crystal; space group; functional; remark; result
Hg3In2O6; P63/mcm; r²SCAN, with faces that a learned potential relaxed and DFT didn't; -; E_f (5 nm NP, from slabs relaxed by MLIP, not DFT) -0.863 eV/atom
Hf15N16; R-3m; r²SCAN+rVV10; -; "crystallographic density D_x 13.32 g/cm³; E_compound − E_competing phases 50 meV/atom; cohesive energy (E_coh) 7.66 eV/atom; total DOS at the Fermi energy 0.10 per eV per atom"
Co3Ni2AuTe2; P3m1; r2SCAN; the magnetic order is undecided; magnetization M 0.9 Bohr magnetons per atom
ZnAs2O4; P42/mbc; r²SCAN+rVV10; -; "Wulff-shape surface energy Σγ_hkl A_hkl/ΣA_hkl 0.49 J m⁻²; largest {hkl} Wulff area fraction 53 %; equilibrium morphology flatness 1; elongation of the equilibrium crystal habit 1.57; sphericity of the Wulff shape 0.88; formation energy of a 5-nanometer particle -1.359 eV/atom"